First-principles data

cubic yttrium(III) oxide (Ia$\bar{3}$), H interstitial, charge 0, spin 1/2, about C3 symmetry, nucleus: Y with 6 O at 2.25 to 2.33 Å, 4.43 Å from the atom with the most spin, mean of 3 alike; DD-PBE0 on HSE06 geometries (remark: this charge is never the stable one; the isotropic part lacks core polarization); isotropic hyperfine constant a of yttrium-89: -1.81 MHz; ⁸⁹Y dipolar hyperfine coupling constant T (A∥ = A$_{iso}$ + 2T): -0.24 MHz